Relaxed structures from a DFT study of the ligand transfer F* + AlCl(CH3)2 → Cl* + AlF(CH3)2, which hands Cl to a top Al atom (originally bonded to 3 O and 3 F) on fluorinated α-Al2O3(0001), with 15.3 F per nm²

They can include metastable forms and reference structures, such as a clean host or a free molecule. Learned potentials proposed many of the starting structures, and made any amorphous part.

A slab (Al43C2ClF42H6O42), relaxed in r2SCAN+rVV10 with the first 28 atoms held:
136
Lattice="12.5758 0 0 -6.2879 10.891 0 0 0 22.5" pbc="T T F"
F 10.91 0.639 6
F 1.387 1.123 6
F 3.873 1.349 6
F 6.419 2.195 6
F 9.472 2.679 6
F -0.618 2.905 6
F 1.928 3.751 6
F 4.981 4.235 6
F 7.466 4.461 6
F -2.563 5.307 6
F 0.489 5.791 6
F 2.975 6.017 6
F 5.521 6.863 6
F -4.002 7.347 6
F -1.516 7.573 6
F 1.03 8.419 6
F 4.082 8.903 6
F 6.568 9.129 6
F -3.462 9.975 6
F -0.409 10.459 6
F 2.077 10.684 6
Al 5.391 1.038 6.824
Al 0.899 2.593 6.824
Al 8.984 4.149 6.824
Al 4.492 5.705 6.824
Al 0.001 7.261 6.824
Al -4.491 8.817 6.824
Al 3.594 10.373 6.824
Al 2.695 0.519 7.152
Al 10.78 2.075 7.153
Al 6.289 3.631 7.153
Al 1.797 5.186 7.153
Al -2.694 6.742 7.152
Al 5.39 8.298 7.153
Al 0.9 9.854 7.152
O 4.28 0.076 8.065
O 6.778 0.556 8.066
O 9.605 0.924 8.065
O -0.21 1.631 8.068
O 2.287 2.111 8.067
O 5.114 2.48 8.065
O 7.873 3.188 8.066
O 10.371 3.668 8.065
O 0.622 4.036 8.065
O 3.382 4.744 8.065
O 5.88 5.224 8.066
O 8.706 5.592 8.065
O -1.11 6.3 8.065
O 1.388 6.78 8.066
O 4.215 7.147 8.066
O 6.974 7.857 8.067
O -3.103 8.336 8.065
O -0.276 8.704 8.064
O 2.483 9.411 8.065
O 4.982 9.89 8.067
O -4.768 10.259 8.067
Al -0.001 -0.001 8.886
Al 8.086 1.557 8.882
Al 3.594 3.113 8.879
Al -0.897 4.667 8.881
Al 7.187 6.223 8.881
Al 2.696 7.78 8.882
Al -1.795 9.334 8.877
Al 5.394 1.038 9.423
Al 0.898 2.593 9.426
Al 8.983 4.15 9.425
Al 4.492 5.706 9.426
Al 0.002 7.261 9.425
Al -4.493 8.816 9.425
Al 3.594 10.372 9.426
O 8.361 0.113 10.242
O 11.188 0.483 10.241
O 1.113 0.957 10.247
O 3.873 1.669 10.238
O 6.698 2.038 10.242
O 9.196 2.517 10.24
O -0.622 3.227 10.238
O 2.206 3.594 10.24
O 4.706 4.073 10.242
O 7.463 4.78 10.242
O -2.286 5.152 10.239
O 0.214 5.63 10.241
O 2.971 6.335 10.241
O 5.799 6.707 10.242
O 8.298 7.184 10.24
O -1.52 7.893 10.237
O 1.306 8.262 10.242
O 3.806 8.739 10.24
O -3.186 9.819 10.241
O -0.685 10.297 10.243
O 6.57 9.451 10.251
Al 2.699 0.523 11.144
Al 10.778 2.079 11.162
Al 6.289 3.63 11.164
Al 1.796 5.187 11.163
Al -2.695 6.741 11.159
Al 5.389 8.298 11.165
Al 0.9 9.854 11.164
Al 12.566 0.004 11.489
Al 8.087 1.556 11.479
Al 3.594 3.115 11.475
Al -0.899 4.67 11.477
Al 7.186 6.223 11.477
Al 2.696 7.779 11.478
Al -1.794 9.334 11.47
F 7.055 0.401 12.31
F 9.603 1.243 12.307
F -0.479 1.487 12.295
F 2.558 1.954 12.295
F 5.106 2.795 12.31
F 7.598 3.023 12.312
F -1.935 3.52 12.304
F 0.616 4.354 12.309
F 3.105 4.579 12.312
F 6.157 5.068 12.31
F 8.701 5.913 12.311
F -1.383 6.141 12.307
F 1.665 6.624 12.31
F 4.21 7.461 12.308
F 6.703 7.693 12.312
F -2.829 8.183 12.298
F -0.284 9.023 12.312
F 2.209 9.247 12.31
F 5.248 9.733 12.302
F -4.77 10.586 12.341
F -2.291 10.799 12.313
H -4.391 8.148 14.552
H 4.005 1.19 14.761
H 2.57 2.217 14.934
H -2.744 8.64 14.973
Al -4.369 10.635 15.131
Cl 12.401 0.065 15.233
C -3.8 8.785 15.212
C 3.056 1.307 15.288
H -3.955 8.41 16.229
H 3.298 1.466 16.344
